Computed values

HSE06 on r2SCAN geometries run on amorphous InGaZnO4, O atom (bonded to 3 In and 1 Ga at 1.88 to 2.54 Å), defect-free, quenched sample 2 (remark: such values missed their lab check; a learned potential made the glass) finished: nuclear quadrupole coupling constant C_Q of ¹⁷O = 3.84 MHz